Pt2NiTa in No. 59 | r2SCAN meta-GGA | G: 100 GPa | elastic modulus (E): 266 GPa